HSE06 predicts that a Ta atom occupying a Hf lattice site next to interstitial O in ordered Hf0.5Zr0.5O2 in Pc, No. 7 (polar orthorhombic phase, Hf and Zr in alternate (001) planes, charge -2, spin 1/2, about C1 symmetry, nucleus: Hf with 8 O at 2.10 to 2.59 Å, 3.32 Å from the atom with the most spin) (remark: hardly checked against measurements for such a metal; the isotropic part lacks core polarization) has a principal ¹⁷⁷Hf hyperfine value (smallest in size) of -4.78 MHz, a principal ¹⁷⁷Hf hyperfine value (middle in size) of -7.44 MHz and a principal ¹⁷⁷Hf hyperfine value (largest in size) of -7.95 MHz. HSE06 gives a Rh atom occupying a Hf lattice site in baddeleyite-type HfO2 (charge 0, spin 1/2, about C1 symmetry, nucleus: Hf with 7 O at 2.04 to 2.25 Å, 3.85 Å from the atom with the most spin) (remark: hardly checked against measurements for such a metal; the isotropic part lacks core polarization) a principal ¹⁷⁷Hf hyperfine value (smallest in size) of 3.92 MHz, a principal ¹⁷⁷Hf hyperfine value (middle in size) of 4.24 MHz and a principal ¹⁷⁷Hf hyperfine value (largest in size) of 7.44 MHz.